## w-AlN, beryllium–scandium defect pair (Be$_{Al}$–Sc$_{Al}$), charge +1, spin 1, about C1 symmetry
r²SCAN on HSE06 geometries results
spin population summed over all Al atoms: 0.01 electrons
spin population summed over all Be atoms: 0.00 electrons
spin population summed over all N atoms: 1.93 electrons
spin population summed over all Sc atoms: 0.06 electrons

## ordered Hf$_{0.5}$Zr$_{0.5}$O$_2$ (Pc), aluminum–nitrogen defect pair (Al$_{Hf}$–N$_{O}$), polar orthorhombic phase, Hf and Zr in alternate (001) planes, charge -1, spin 1/2, on the O site with 2 Hf and 1 Zr at a mean 2.11 Å, about C1 symmetry
r²SCAN on HSE06 geometries results
remark: this charge is never the stable one
spin population summed over all Al atoms: -0.01 electrons
spin population summed over all Hf atoms: -0.01 electrons
spin population summed over all N atoms: 0.85 electrons
spin population summed over all O atoms: 0.16 electrons
spin population summed over all Zr atoms: -0.01 electrons